Crystal  Symmetry  System  Method  Remark  Result
Cu  -  lanthanum dissolved at low concentration  r2SCAN meta-GGA  it replaces Cu  dissolution energy from the elemental solute 2.29 eV; enthalpy of dissolution per solute atom at saturation 3.36 eV; change in volume on solute incorporation 22.0 Å³ per solute atom; binding energy Eb of the most strongly bound adjacent solute–vacancy pair 1.58 eV
A15 AlMo3  -  copper dissolved at low concentration  r2SCAN meta-GGA  it replaces Al; with a chemical potential of -1.03 eV for the replaced atom  dissolution energy from the elemental solute 0.51 eV
Pd2NiTe2  Ibam  copper dissolved at low concentration  r2SCAN meta-GGA  it replaces Pd; with a chemical potential of -0.42 eV for the replaced atom  dissolution energy from the elemental solute 0.45 eV
Pd2CaP2  I4/mmm  iron dissolved at low concentration  r2SCAN meta-GGA  it replaces Pd; with a chemical potential of -0.71 eV for the replaced atom  dissolution energy from the elemental solute -0.10 eV
W2C  Pbcn  dilute Pt solute  r2SCAN meta-GGA  it replaces W; with a chemical potential of 0.0 eV for the replaced atom  dissolution energy from the elemental solute 1.58 eV
Ru  -  tin dissolved at low concentration  r2SCAN meta-GGA  it replaces Ru  dissolution energy from the elemental solute 0.82 eV; enthalpy of dissolution per solute atom at saturation 1.07 eV; change in volume on solute incorporation 6.0 Å³ per solute atom; binding energy Eb of the most strongly bound adjacent solute–vacancy pair 0.59 eV
RhZr  Pnma  manganese dissolved at low concentration  r2SCAN meta-GGA  it replaces Rh; with a chemical potential of -1.72 eV for the replaced atom  dissolution energy from the elemental solute 0.42 eV
Sn2Zn3PtNi  P6_3/mmc  bismuth dissolved at low concentration  r2SCAN meta-GGA  it replaces Sn; with a chemical potential of -0.09 eV for the replaced atom  dissolution energy from the elemental solute 0.60 eV
Ti3Cu3O  Fd-3m  dilute Al solute  r2SCAN meta-GGA  it replaces Cu; with a chemical potential of -0.02 eV for the replaced atom  dissolution energy from the elemental solute -1.11 eV
Sn4Ni3  C2/m  silicon dissolved at low concentration  r2SCAN meta-GGA  it replaces Sn; with a chemical potential of 0.0 eV for the replaced atom  dissolution energy from the elemental solute 0.17 eV
Al7Cu16Tm6  Fm-3m  vanadium dissolved at low concentration  r2SCAN meta-GGA  it replaces Cu; with a chemical potential of -0.22 eV for the replaced atom  dissolution energy from the elemental solute 0.60 eV
Cr3Si-type NiV3  -  rhodium dissolved at low concentration  r2SCAN meta-GGA  it replaces Ni; with a chemical potential of -0.68 eV for the replaced atom  dissolution energy from the elemental solute -1.33 eV
InCe3  Pm-3m  silicon dissolved at low concentration  r2SCAN meta-GGA  it replaces In; with a chemical potential of -1.36 eV for the replaced atom  dissolution energy from the elemental solute -1.46 eV
Pd8Te  I4/mmm  magnesium dissolved at low concentration  r2SCAN meta-GGA  it replaces Te; with a chemical potential of -1.25 eV for the replaced atom  dissolution energy from the elemental solute -2.21 eV
YbPdIn2  Cmcm  dilute Ni solute  r2SCAN meta-GGA  it replaces Pd; with a chemical potential of -1.17 eV for the replaced atom  dissolution energy from the elemental solute -0.14 eV
ZrGe2  Cmcm  calcium dissolved at low concentration  r2SCAN meta-GGA  it replaces Zr; with a chemical potential of -1.88 eV for the replaced atom  dissolution energy from the elemental solute -1.01 eV